When an F atom (bonded to W; accepting an H bond from O; one of 4 alike) of intact adsorbed WF6 on amorphous InGaZnO4 surface at a coverage of 6.9 OH per nm² (θ = 0.86 nm⁻²) is calculated with r²SCAN+rVV10 (remark: one small patch, and a learned potential made the glass; the surface is metastable, as it has a lower form; a bond of the surface opens), the F-W bond distance is 1.92 Å, the H-to-acceptor distance in the hydrogen bond received from oxygen is 2.15 Å and the height above the topmost non-hydrogen atom of the adsorbate-free surface is 0.9 Å.
We ran r²SCAN+rVV10 on an F atom (in F5W; bonded to W; one of 5 alike) of reacted WF6 (split into CH3F5W (with CH3 from the slab, with no bond to the surface) and F (on Si)) on CH3-functionalized α-cristobalite SiO2(101) with 4.9 Si–CH3 sites/nm² (θ = 0.61 nm⁻²) (remark: other products may be lower) and found that its F-W bond distance is 1.86 Å and its height above the topmost non-hydrogen atom of the adsorbate-free surface is 2.3 Å.
When an F atom (in F4W; bonded to W) of the adsorbed product of the step WF5* → WF4* + F* (earlier: WF6 dissociates at its bond to F) on bare Mo(110) (coverage 0.89 per nm²) is calculated with r²SCAN+rVV10 (remark: the product may have lower forms), the F-W bond distance is 1.85 Å and the height above the topmost non-hydrogen atom of the adsorbate-free surface is 3.2 Å.